When Cs4AuCuAs2 (C2/m) (+0.75% uniaxial strain along [100]) is calculated with PBEsol (remark: doubtful), the mean electronic relative permittivity is 7.568 and the long-wavelength refractive index (mean over directions) is 2.751.
When Rb2AuH5 (I4mm) (+3.6% biaxial strain in the (001) plane, other dimensions held) is calculated with r2SCAN (remark: without LO-TO splitting), the top optical phonon is 2066 cm⁻¹.